| compound | space group | method | calculated band gap of the insulating spin channel [eV] |
|---|---|---|---|
| cubic Ni4MgCu3O12 | Im-3 | r2SCAN+U | 1.13 |
| trigonal IrNiTeO6 | P-31c | r2SCAN+U | 1.90 |
| triclinic CdRb2CsF6 | P-1 | r²SCAN | 5.98 |
| Li8GdO6 | R-3 | r²SCAN | 5.25 |
| rhombohedral KGeF6 | R-3m | r²SCAN | 7.87 |
| trigonal Pt2SrBa3O9 | P-3m1 | r²SCAN | 1.85 |
| cubic Ir5AgS8 | F-43m | r²SCAN | 0.36 |
| Rb2UNpN4 | P2/m | r²SCAN | 2.13 |
| Ag2Ni2PtO6 | C2/m | r2SCAN+U | 2.04 |
| monoclinic PdMnLi3O6 | C2 | r²SCAN | 2.30 |
| trigonal WMn2Ba3O9 | P-3m1 | r2SCAN+U | 3.06 |
| monoclinic Am2KF8 | C2/m | r²SCAN | 5.70 |
| rhombohedral AcCo3Rb2F12 | R-3 | r2SCAN+U | 5.76 |
| tetragonal Cr2AsO6 | P4_2/mnm | r2SCAN+U | 2.55 |
| rhombohedral CoCaLi3N3 | R-3 | r²SCAN | 1.17 |
| hexagonal AuBaO2 | P6_3/mmc | r²SCAN | 3.45 |